Computed values

When a (010)-oriented surface of orthorhombic nickel germanide [#62] (7.0-Å-thick slab) is calculated with GGA-PBE, the E_vac − EF is 4.5 eV.
When a (10-10)-oriented surface of hafnium tantalum carbide HfTa2C3 [#164] (8.3-Å-thick slab) is calculated with GGA-PBEsol, the E_vac − EF is 4.5 eV.
We ran GGA-PBEsol on a 2D sheet of SbNbSe4 (with +3% equibiaxial strain applied in the sheet plane) and found that its E_vac − EF is 5.5 eV.
We ran r²SCAN on a (001) film of MoNi (about 11 Å thick ({001} on the underlying tetragonal axes), with W for the outermost Mo) (remark: doubtful) and found that its E_vac − EF is 4.3 eV.
When the (110) surface of CoNi3B2 [Fmm2] (7.3 Å film) is calculated with GGA-PBE, the E_vac − EF is 4.8 eV.
We ran GGA-PBE on a (110)-oriented surface of nickel disilicide [#225] (7.7-Å-thick slab) and found that its E_vac − EF is 4.6 eV. Experiment gives NiSi2 (Fm-3m) a work function of 5.03 eV.
We ran r²SCAN on a (100)-oriented surface of ordered Mg0.5Zn0.5O [#65] (15.5-Å-thick slab) and found that its E_vac − EF is 6.0 eV.
We ran GGA-PBE on a film with its surfaces parallel to the (010) planes of nickel monosilicide (≈10 Å thick, Ni → Pt substitution at the outermost Ni sites) and found that its E_vac − EF is 5.0 eV.
When a (10-10)-oriented surface of palladium ditelluride [#164] (10.6-Å-thick slab) is calculated with GGA-PBE, the E_vac − EF is 4.8 eV.
We ran DFT-LDA on a (110)-oriented surface of Ni3Zn2Ga intermetallic [#123] (5.9-Å-thick slab) and found that its E_vac − EF is 4.8 eV.
We ran GGA-PBEsol on the (101) surface of Cu2Al3 [I4/mmm] (8.2 Å film) and found that its E_vac − EF is 4.4 eV.
When the (100) surface of TiNiSi2 [Pmmn] (7.7 Å film) is calculated with GGA-PBE, the E_vac − EF is 4.7 eV.
We ran SCAN on a (001)-oriented surface of gallium bismuthide [#129] (4.7-Å-thick slab) and found that its E_vac − EF is 4.9 eV.
We ran r²SCAN on the (010) surface of WSiGe [Pmmn] (4.0 Å film) and found that its E_vac − EF is 4.6 eV.
When a (010)-oriented surface of chromium tungsten boride CrWB2 [#38] (4.5-Å-thick slab) is calculated with GGA-PBE (remark: doubtful), the E_vac − EF is 4.5 eV.
We ran GGA-PBEsol on a (001)-oriented surface of hafnium titanium silicide HfTiSi [#63] (10.7-Å-thick slab) and found that its E_vac − EF is 3.9 eV.
When a (11-20)-oriented surface of La2SbBi [#166] (9.2-Å-thick slab) is calculated with GGA-PBEsol, the E_vac − EF is 3.5 eV.
When a (10-10)-oriented surface of aluminum gallium nitride AlGa2N3 [#164] (7.7-Å-thick slab) is calculated with GGA-PBE, the E_vac − EF is 5.3 eV.
We ran GGA-PBEsol on the (110) surface of MnCo3 [P4/mmm] (3.9 Å film) and found that its E_vac − EF is 4.9 eV.
We ran GGA-PBE on the (100) surface of TaNbAsP [Imm2] (5.0 Å film) and found that its E_vac − EF is 4.7 eV.
When a (100)-oriented surface of ruthenium nickel germanide RuNiGe2 [#31] (9.4-Å-thick slab) is calculated with DFT-LDA, the E_vac − EF is 4.9 eV.
When a (11-20)-oriented surface of MoRu intermetallic [#187] (9.6-Å-thick slab) is calculated with GGA-PBEsol, the E_vac − EF is 4.4 eV.
We ran optB88-vdW on a (11-20)-oriented surface of TaSiC2 [#160] (4.8-Å-thick slab) and found that its E_vac − EF is 4.7 eV.
We ran r²SCAN on the (010) surface of TiNbO4 [Cmmm] (10.1 Å film) and found that its E_vac − EF is 4.1 eV.